{"compound": "polar o-HfO2 co-doped on the cation sublattice with Y (6.25%) and Nb (6.25%)", "system": "film orientation (001), biaxial strain -2%, one Hf28Y2Nb2O64 SQS, switching path: uniform, via tetragonal", "method": "r²SCAN+rVV10", "remark": "not checked against measurements", "switching barrier [meV per formula unit]": 69.5, "energy of the reversed state relative to the start, with the dopants left in place [meV per formula unit]": -3.7, "spontaneous polarization (half the charge switched along c) [μC/cm²]": 60.1}